KZnC3Sb (P-3m1, #164) by r2SCAN+rVV10 => lowest plasma frequency of any direction 0.12 eV, highest plasma frequency of any direction 3.85 eV, root-mean-square Fermi velocity 5.65 10⁵ m/s, resistivity times mean free path 34.7 10⁻¹⁶ Ω m², resistivity times mean free path, along the best axis 23.2 10⁻¹⁶ Ω m², spin polarisation of the current, negative for the minority spin 0.0 %
HfAuSn (P63mc) by r2SCAN => lowest plasma frequency of any direction 2.13 eV, highest plasma frequency of any direction 4.78 eV, root-mean-square Fermi velocity 5.45 10⁵ m/s, resistivity times mean free path 26.8 10⁻¹⁶ Ω m², resistivity times mean free path, along the best axis 13.3 10⁻¹⁶ Ω m², resistivity times mean free path, along the worst axis 54.5 10⁻¹⁶ Ω m²
Y7Pt3 (P63mc) by PBEsol => lowest plasma frequency of any direction 1.48 eV, highest plasma frequency of any direction 1.58 eV, root-mean-square Fermi velocity 1.18 10⁵ m/s, resistivity times mean free path 27.0 10⁻¹⁶ Ω m², resistivity times mean free path, along the best axis 25.3 10⁻¹⁶ Ω m², resistivity times mean free path, along the worst axis 27.8 10⁻¹⁶ Ω m²
CoCuBe2 (P4/mmm, #123) by r2SCAN => lowest plasma frequency of any direction 4.85 eV, highest plasma frequency of any direction 6.20 eV, root-mean-square Fermi velocity 5.58 10⁵ m/s, resistivity times mean free path 9.2 10⁻¹⁶ Ω m², resistivity times mean free path, along the best axis 8.0 10⁻¹⁶ Ω m², resistivity times mean free path, along the worst axis 13.2 10⁻¹⁶ Ω m²
TaSiAs (P4/nmm, #129) by r2SCAN+rVV10 => lowest plasma frequency of any direction 2.60 eV, highest plasma frequency of any direction 3.07 eV, root-mean-square Fermi velocity 4.46 10⁵ m/s, resistivity times mean free path 30.9 10⁻¹⁶ Ω m², resistivity times mean free path, along the best axis 28.0 10⁻¹⁶ Ω m², resistivity times mean free path, along the worst axis 32.7 10⁻¹⁶ Ω m²
LaAuCd (P-62m, #189) by r2SCAN+rVV10 => lowest plasma frequency of any direction 3.41 eV, highest plasma frequency of any direction 4.26 eV, root-mean-square Fermi velocity 3.96 10⁵ m/s, resistivity times mean free path 15.6 10⁻¹⁶ Ω m², resistivity times mean free path, along the best axis 11.8 10⁻¹⁶ Ω m², resistivity times mean free path, along the worst axis 18.5 10⁻¹⁶ Ω m²
ThPt3 (Pm-3m, #221) by r2SCAN => lowest plasma frequency of any direction 2.18 eV, highest plasma frequency of any direction 2.18 eV, root-mean-square Fermi velocity 2.79 10⁵ m/s, resistivity times mean free path 59.5 10⁻¹⁶ Ω m², resistivity times mean free path, along the best axis 59.5 10⁻¹⁶ Ω m², resistivity times mean free path, along the worst axis 59.5 10⁻¹⁶ Ω m²
Ti2NbSi (I-4, #82) by PBEsol => lowest plasma frequency of any direction 1.20 eV, highest plasma frequency of any direction 1.38 eV, root-mean-square Fermi velocity 1.21 10⁵ m/s, resistivity times mean free path 42.7 10⁻¹⁶ Ω m², resistivity times mean free path, along the best axis 33.6 10⁻¹⁶ Ω m², resistivity times mean free path, along the worst axis 49.3 10⁻¹⁶ Ω m²
CaCu (Cmcm) by r2SCAN => lowest plasma frequency of any direction 4.00 eV, highest plasma frequency of any direction 6.22 eV, root-mean-square Fermi velocity 6.60 10⁵ m/s, resistivity times mean free path 13.9 10⁻¹⁶ Ω m², resistivity times mean free path, along the best axis 9.5 10⁻¹⁶ Ω m², resistivity times mean free path, along the worst axis 20.3 10⁻¹⁶ Ω m²
Zr3Te (I-4, #82) by PBEsol => lowest plasma frequency of any direction 1.36 eV, highest plasma frequency of any direction 1.39 eV, root-mean-square Fermi velocity 1.43 10⁵ m/s, resistivity times mean free path 40.2 10⁻¹⁶ Ω m², resistivity times mean free path, along the best axis 38.3 10⁻¹⁶ Ω m², resistivity times mean free path, along the worst axis 41.2 10⁻¹⁶ Ω m²
Pd5TlAs (P4/mmm, #123) by r2SCAN => lowest plasma frequency of any direction 2.99 eV, highest plasma frequency of any direction 3.50 eV, root-mean-square Fermi velocity 6.51 10⁵ m/s, resistivity times mean free path 34.0 10⁻¹⁶ Ω m², resistivity times mean free path, along the best axis 26.2 10⁻¹⁶ Ω m², resistivity times mean free path, along the worst axis 40.0 10⁻¹⁶ Ω m²
LuRh3B2 (P6/mmm, #191) by PBEsol => lowest plasma frequency of any direction 2.71 eV, highest plasma frequency of any direction 7.59 eV, root-mean-square Fermi velocity 5.80 10⁵ m/s, resistivity times mean free path 12.6 10⁻¹⁶ Ω m², resistivity times mean free path, along the best axis 5.6 10⁻¹⁶ Ω m², resistivity times mean free path, along the worst axis 32.7 10⁻¹⁶ Ω m²
CeNiBe (P-62m, #189) by PBE => lowest plasma frequency of any direction 2.53 eV, highest plasma frequency of any direction 3.24 eV, root-mean-square Fermi velocity 1.96 10⁵ m/s, resistivity times mean free path 13.7 10⁻¹⁶ Ω m², resistivity times mean free path, along the best axis 10.3 10⁻¹⁶ Ω m², resistivity times mean free path, along the worst axis 16.4 10⁻¹⁶ Ω m²
NiAs-type CoSb by r2SCAN => lowest plasma frequency of any direction 4.52 eV, highest plasma frequency of any direction 5.95 eV, root-mean-square Fermi velocity 5.67 10⁵ m/s, resistivity times mean free path 9.5 10⁻¹⁶ Ω m², resistivity times mean free path, along the best axis 8.3 10⁻¹⁶ Ω m², resistivity times mean free path, along the worst axis 13.1 10⁻¹⁶ Ω m²
YRuRhB2 (Fdd2) by PBE => lowest plasma frequency of any direction 2.66 eV, highest plasma frequency of any direction 3.82 eV, root-mean-square Fermi velocity 4.75 10⁵ m/s, resistivity times mean free path 23.2 10⁻¹⁶ Ω m², resistivity times mean free path, along the best axis 17.4 10⁻¹⁶ Ω m², resistivity times mean free path, along the worst axis 34.0 10⁻¹⁶ Ω m²
BaCaAs (I4/mmm) by r2SCAN+rVV10 => lowest plasma frequency of any direction 0.27 eV, highest plasma frequency of any direction 1.80 eV, root-mean-square Fermi velocity 3.46 10⁵ m/s, resistivity times mean free path 80.8 10⁻¹⁶ Ω m², resistivity times mean free path, along the best axis 54.6 10⁻¹⁶ Ω m², spin polarisation of the current, negative for the minority spin 0.0 %